Compound & Symmetry & System & Method & Remark & Result \\
\hline
monoclinic hafnium oxide & P2$_1$/c, No. 14 & Ti incorporated on the Hf sublattice paired with Sr incorporated on the Hf sublattice, global-minimum configuration found for each charge state & hybrid DFT (HSE06) & the pair may not be bound; the supercell may bias an open shell's anisotropy; not checked against measurements & (-2/-3) charge transition level above the VBM at -1.5% hydrostatic volume change 4.500 eV; (-2/-3) charge transition level above the VBM at +1.5% hydrostatic volume change 4.357 eV; defect level E(-2/-3) − E$_v$, (001) biaxial strain of -2% 4.694 eV; defect level E(-2/-3) − E$_v$, (001) biaxial strain of +2% 4.207 eV; defect level E(-2/-3) − E$_v$, uniaxially stressed along [100] to -1% strain 4.487 eV; defect level E(-2/-3) − E$_v$, uniaxially stressed along [100] to +1% strain 4.360 eV \\
α-alumina & R$\bar{3}$c, No. 167 & Zn incorporated on the Al sublattice paired with Hf incorporated on the Al sublattice, global-minimum configuration found for each charge state & hybrid DFT (HSE06) & the supercell may bias an open shell's anisotropy; not checked against measurements & (+1/0) charge transition level above the VBM at -1.5% hydrostatic volume change 0.434 eV; (+1/0) charge transition level above the VBM at +1.5% hydrostatic volume change 0.401 eV; defect level E(+1/0) − E$_v$, (001) biaxial strain of -2% 0.448 eV; defect level E(+1/0) − E$_v$, (001) biaxial strain of +2% 0.191 eV; thermodynamic transition level (+1/0) relative to the valence band maximum, uniaxial stress along [100] giving -1% strain, energetically preferred orientation 0.449 eV; thermodynamic transition level (+1/0) relative to the valence band maximum, uniaxial stress along [100] giving +1% strain, energetically preferred orientation 0.399 eV \\
wurtzite ZnO & P63mc & Rh on Zn's site, in its lowest form at each charge & hybrid DFT (HSE06) & not checked against measurements & (+2/+1) charge transition level above the VBM at -1.5% hydrostatic volume change 0.726 eV; (+2/+1) charge transition level above the VBM at +1.5% hydrostatic volume change 0.777 eV; defect level E(+2/+1) − E$_v$, (001) biaxial strain of -2% 0.745 eV; defect level E(+2/+1) − E$_v$, (001) biaxial strain of +2% 0.785 eV; thermodynamic transition level (+2/+1) relative to the valence band maximum, uniaxial stress along [100] giving -1% strain, energetically preferred orientation 0.757 eV; thermodynamic transition level (+2/+1) relative to the valence band maximum, uniaxial stress along [100] giving +1% strain, energetically preferred orientation 0.775 eV \\
4H-silicon carbide & P6$_3$mc, No. 186 & vanadium incorporated on the Si sublattice paired with Ga incorporated on the Si sublattice, global-minimum configuration found for each charge state & hybrid DFT (HSE06) & the pair may not be bound; not checked against measurements & (-1/-2) charge transition level above the VBM at -1.5% hydrostatic volume change 2.656 eV; (-1/-2) charge transition level above the VBM at +1.5% hydrostatic volume change 2.535 eV; defect level E(-1/-2) − E$_v$, (001) biaxial strain of -2% 2.670 eV; defect level E(-1/-2) − E$_v$, (001) biaxial strain of +2% 2.349 eV; thermodynamic transition level (-1/-2) relative to the valence band maximum, uniaxial stress along [100] giving -1% strain, energetically preferred orientation 2.567 eV; thermodynamic transition level (-1/-2) relative to the valence band maximum, uniaxial stress along [100] giving +1% strain, energetically preferred orientation 2.533 eV \\
tetragonal hafnium silicate (HfSiO$_4$) & I4$_1$/amd, No. 141 & vacant O site paired with antisite Si on the Hf sublattice, global-minimum configuration found for each charge state & hybrid DFT (HSE06) & its two charges lie on unlike sites or axes; not checked against measurements & (+2/0) charge transition level above the VBM at -1.5% hydrostatic volume change 3.800 eV; (+2/0) charge transition level above the VBM at +1.5% hydrostatic volume change 3.779 eV; defect level E(+2/0) − E$_v$, (001) biaxial strain of -2% 3.879 eV; thermodynamic transition level (+2/0) relative to the valence band maximum, uniaxial stress along [100] giving -1% strain, energetically preferred orientation 3.823 eV; thermodynamic transition level (+2/0) relative to the valence band maximum, uniaxial stress along [100] giving +1% strain, energetically preferred orientation 3.787 eV \\
hexagonal lanthanum oxide & P$\bar{3}$m1, No. 164 & Sr incorporated on the La sublattice paired with Si incorporated on the La sublattice, global-minimum configuration found for each charge state & hybrid DFT (HSE06) & its two charges lie on unlike sites or axes; not checked against measurements & (0/-2) charge transition level above the VBM at -1.5% hydrostatic volume change 4.887 eV; (0/-2) charge transition level above the VBM at +1.5% hydrostatic volume change 4.771 eV; defect level E(0/-2) − E$_v$, (001) biaxial strain of -2% 5.133 eV; defect level E(0/-2) − E$_v$, (001) biaxial strain of +2% 4.454 eV; thermodynamic transition level (0/-2) relative to the valence band maximum, uniaxial stress along [100] giving -1% strain, energetically preferred orientation 4.821 eV; thermodynamic transition level (0/-2) relative to the valence band maximum, uniaxial stress along [100] giving +1% strain, energetically preferred orientation 4.786 eV \\
wurtzite aluminum nitride & - & Y incorporated on the Al sublattice paired with Ti incorporated on the Al sublattice, global-minimum configuration found for each charge state & hybrid DFT (HSE06) & not checked against measurements & (0/-1) charge transition level above the VBM at -1.5% hydrostatic volume change 4.890 eV; (0/-1) charge transition level above the VBM at +1.5% hydrostatic volume change 4.813 eV; defect level E(0/-1) − E$_v$, (001) biaxial strain of -2% 5.220 eV; defect level E(0/-1) − E$_v$, (001) biaxial strain of +2% 4.500 eV; thermodynamic transition level (0/-1) relative to the valence band maximum, uniaxial stress along [100] giving -1% strain, energetically preferred orientation 4.925 eV; thermodynamic transition level (0/-1) relative to the valence band maximum, uniaxial stress along [100] giving +1% strain, energetically preferred orientation 4.793 eV \\
cubic yttrium oxide & - & Ge incorporated on the Y sublattice paired with Ca incorporated on the Y sublattice, global-minimum configuration found for each charge state & hybrid DFT (HSE06) & the supercell may bias an open shell's anisotropy; not checked against measurements & (+2/+1) charge transition level above the VBM at -1.5% hydrostatic volume change 0.481 eV; (+2/+1) charge transition level above the VBM at +1.5% hydrostatic volume change 0.579 eV; thermodynamic transition level +2/+1 above the valence band edge for -2% biaxial strain on (001), in the most stable defect orientation 0.512 eV; thermodynamic transition level +2/+1 above the valence band edge for +2% biaxial strain on (001), in the most stable defect orientation 0.552 eV; thermodynamic transition level (+2/+1) relative to the valence band maximum, uniaxial stress along [110] giving -1% strain, energetically preferred orientation 0.517 eV; thermodynamic transition level (+2/+1) relative to the valence band maximum, uniaxial stress along [110] giving +1% strain, energetically preferred orientation 0.523 eV \\